Q: What does r2SCAN+rVV10 give for wz-Al₀.₇₅Sc₀.₂₅N with a cation-site Lu concentration of 8.33% (single-domain, fully relaxed Al₃₂Sc₁₂Lu₄N₄₈ supercell, one special quasi-random structure) (remark: not checked against measurements)?
A: The piezoelectric coefficient e33 is 2.40 C m⁻², the piezoelectric coefficient e31 is -0.74 C m⁻², the piezoelectric coefficient e15 is -0.27 C m⁻² and the effective piezoelectric stress coefficient e31,f of a clamped film is -2.16 C m⁻².

Task: estimate the DFT (LDA) result for the polar Pca2₁ phase of Hf₀.₅Zr₀.₅O₂ with 12.5 cat.% Lu and 12.5 cat.% Nb (zero external stress, one Hf₁₂Zr₁₂Lu₄Nb₄O₆₄ SQS supercell, one domain, index 1 for the long axis and 3 for the polar axis, pointing along P relative to fluorite) (remark: not checked against measurements).
Answer: piezoelectric coefficient e33 -1.63 C m⁻², piezoelectric coefficient e31 -1.48 C m⁻², piezoelectric coefficient e32 -1.57 C m⁻², piezoelectric coefficient e15 -0.22 C m⁻² and piezoelectric coefficient e24 0.79 C m⁻²

Task: estimate the DFT (LDA) result for cation–anion codoped Pca2₁ HfO₂ (Al on 3.12% of cation sites, F on 1.56% of anion sites) (zero external stress, one Hf₃₁AlO₆₃F SQS supercell, one domain, index 1 for the long axis and 3 for the polar axis, pointing along P relative to fluorite) (remark: not checked against measurements).
Answer: piezoelectric coefficient e33 -1.48 C m⁻², piezoelectric coefficient e31 -1.50 C m⁻², piezoelectric coefficient e32 -1.45 C m⁻², piezoelectric coefficient e15 -0.24 C m⁻² and piezoelectric coefficient e24 0.67 C m⁻²

Task: estimate the DFT-r2SCAN result for ZrO₂ (polar orthorhombic Pca2₁) doped with Ca on 3.12% of the cation sublattice and charge-balanced by vacancies on 1.56% of O sites ((001) film with εxx = εyy = +2% in the film plane, one quasirandom Zr₃₁CaO₆₃ supercell, monodomain, index 1 for the long axis, index 3 for the polarization direction relative to fluorite) (remark: not checked against measurements).
Answer: piezoelectric coefficient e33 -1.97 C m⁻², piezoelectric coefficient e31 -3.17 C m⁻², piezoelectric coefficient e32 -2.23 C m⁻², piezoelectric coefficient e15 -0.59 C m⁻² and piezoelectric coefficient e24 0.49 C m⁻²

Task: estimate the DFT (LDA) result for Hf₀.₅Zr₀.₅O₂ (polar orthorhombic Pca2₁) doped with Ba on 3.12% of the cation sublattice and charge-balanced by vacancies on 1.56% of O sites ((001) film with εxx = εyy = +3% in the film plane, one quasirandom Zr₁₆Hf₁₅BaO₆₃ supercell, monodomain, index 1 for the long axis, index 3 for the polarization direction relative to fluorite) (remark: not checked against measurements).
Answer: piezoelectric coefficient e33 -2.46 C m⁻², piezoelectric coefficient e31 -3.22 C m⁻², piezoelectric coefficient e32 -2.29 C m⁻², piezoelectric coefficient e15 -0.67 C m⁻² and piezoelectric coefficient e24 0.36 C m⁻²

Q: What does r2SCAN+rVV10 give for the polar Pca2₁ phase of Hf₀.₅Zr₀.₅O₂ with 6.25 cat.% Ti ((111) film with εxx = εyy = +1% in the film plane, one quasirandom Hf₁₅Zr₁₅Ti₂O₆₄ supercell, monodomain, index 1 for the long axis, index 3 for the polarization direction relative to fluorite) (remark: not checked against measurements)?
A: The piezoelectric coefficient e33 is -1.98 C m⁻², the piezoelectric coefficient e31 is -3.18 C m⁻², the piezoelectric coefficient e32 is -2.32 C m⁻², the piezoelectric coefficient e15 is -0.56 C m⁻² and the piezoelectric coefficient e24 is 0.59 C m⁻².

Task: estimate the DFT-HSE06 result for HfO₂:Si (polar orthorhombic, Pca2_1) with Si on 3.12% of cation sites and 3.12% of O sites vacant, the vacancies uncompensated (zero external stress, one Hf₃₁SiO₆₂ SQS supercell, one domain, index 1 for the long axis and 3 for the polar axis, pointing along P relative to fluorite) (remark: not checked against measurements).
Answer: piezoelectric coefficient e33 -1.44 C m⁻², piezoelectric coefficient e31 -1.62 C m⁻², piezoelectric coefficient e32 -1.10 C m⁻², piezoelectric coefficient e15 -0.27 C m⁻² and piezoelectric coefficient e24 0.81 C m⁻²

Q: What does DFT-PBEsol give for polar orthorhombic (Pca21) ZrO2 with In on 12.5% of the cation sites and Ta on 12.5% of the cation sites (stress-free, one quasi-random Zr24In4Ta4O64 cell, single domain, axis 1 the long one and 3 along the polarization as counted from fluorite) (remark: not checked against measurements)?
A: The piezoelectric coefficient e33 is -1.73 C m⁻², the piezoelectric coefficient e31 is -2.37 C m⁻², the piezoelectric coefficient e32 is -1.81 C m⁻², the piezoelectric coefficient e15 is -0.35 C m⁻² and the piezoelectric coefficient e24 is 0.71 C m⁻².